Calculated properties

the intermediate in the aqueous cleavage of the In-O bond of In(OH)2(H2O)-OIn(OH)2(H2O) (a cluster model of In2O3) by acetic acid, 3 further explicit waters, etchant at 1 mol/L, a path on which the metal first binds the new group; at this point: with the bond whole and a new group other than water on the metal / ωB97M-V/SMD//B3LYP-D4 / In-O Wiberg bond order (bond to the leaving group): 0.37 / intrinsic atomic orbital charge on the central In: 1.58 e / intrinsic atomic orbital charge on the leaving O: -0.90 e
third intermediate in the aqueous cleavage of the In-O bond of In(OH)2(H2O)-OIn(OH)2(H2O) (a cluster model of In2O3) by H3PO4, 3 further explicit waters, etchant at 1 mol/L, a path on which the metal first binds the new group; at this point: with the bond whole and a new group other than water on the metal / ωB97M-V/SMD//B3LYP-D4 / In-O Wiberg bond order (bond to the leaving group): 0.34 / intrinsic atomic orbital charge on the central In: 1.55 e / intrinsic atomic orbital charge on the leaving O: -0.89 e
first intermediate in the aqueous cleavage of the In-O bond of In(OH)2(H2O)-OIn(OH)2(H2O) (a cluster model of In2O3) by NH2OH (by its O), 3 further explicit waters, etchant at 1 mol/L, a path on which the metal first binds the new group; at this point: with the bond whole and a new group other than water on the metal / ωB97M-V/SMD//B3LYP-D4 / In-O Wiberg bond order (bond to the leaving group): 0.33 / intrinsic atomic orbital charge on the central In: 1.53 e / intrinsic atomic orbital charge on the leaving O: -0.91 e
the third transition state in the aqueous cleavage of the In-O bond of In(OH)2(H2O)-OIn(OH)2(H2O) (a cluster model of In2O3) by H3PO4, 3 further explicit waters, etchant at 1 mol/L, a path on which the metal first binds the new group; at this point: In-O forms / ωB97M-V/SMD//B3LYP-D4 / In-O Wiberg bond order (bond to the leaving group): 0.36 / intrinsic atomic orbital charge on the central In: 1.55 e / intrinsic atomic orbital charge on the leaving O: -0.90 e / In-O Wiberg bond order (forming bond): 0.14
second intermediate in the aqueous cleavage of the In-O bond of In(OH)2(H2O)-OZn(OH)(H2O)2 (a cluster model of an oxide of In, Ga, Zn or Sn, such as IGZO or ITO) by HF, 3 further explicit waters, etchant at 1 mol/L, a path on which the metal first binds the new group; at this point: with the bond whole and a new group other than water on the metal / ωB97M-V/SMD//B3LYP-D4 / In-O Wiberg bond order (bond to the leaving group): 0.18 / intrinsic atomic orbital charge on the central In: 1.61 e / intrinsic atomic orbital charge on the leaving O: -0.81 e / In-F Wiberg bond order (new bond): 0.44
InF₂(H₂O)-OIn(OH)₂(H₂O) (In₂O₃ cluster model) + HF + H₃O⁺ at TS1 of aqueous In-O bond cleavage, 3 further explicit waters, etchant at 1 mol/L, its parts already together, a path on which the metal first binds the new group; at this point: In-F forms / ωB97M-V/SMD//B3LYP-D4 / In-O Wiberg bond order (bond to the leaving group): 0.44 / intrinsic atomic orbital charge on the central In: 1.69 e / intrinsic atomic orbital charge on the leaving O: -0.88 e / In-F Wiberg bond order (forming bond): 0.08
TS1 for In–O cleavage by H₃PO₄ in the In₂O₃ cluster model In(OH)₂(H₂O)-OIn(OH)₂(H₂O) in aqueous solution, 3 further explicit waters, etchant at 1 mol/L, a path on which the metal first binds the new group; at this point: In-O forms / ωB97M-V/SMD//B3LYP-D4 / In-O Wiberg bond order (bond to the leaving group): 0.40 / intrinsic atomic orbital charge on the central In: 1.60 e / intrinsic atomic orbital charge on the leaving O: -0.91 e / In-O Wiberg bond order (forming bond): 0.10
second intermediate in the aqueous cleavage of the In-O bond of [In(OH)3-OSi(OH)3]⁻ (a cluster model of a silicate of In) by HF2⁻, 3 further explicit waters, etchant at 1 mol/L, a path on which the metal first binds the new group; at this point: with the bond whole and a new group other than water on the metal / ωB97M-V/SMD//B3LYP-D4 (remark: continuum solvation is poor at so high a charge) / In-O Wiberg bond order (bond to the leaving group): 0.34 / intrinsic atomic orbital charge on the central In: 1.55 e / intrinsic atomic orbital charge on the leaving O: -1.05 e